compound  space group  theory  result  experiment
ScKTe2  P-3m1  vdW-DF2  lowest zone-center optical phonon frequency (negative if imaginary) 79.16 cm-1  -
HgF2  Fm-3m  RPA@r2SCAN  heat of formation -1.49 eV per atom  formation enthalpy = -422.6 kJ/mol (cubic, 298 K)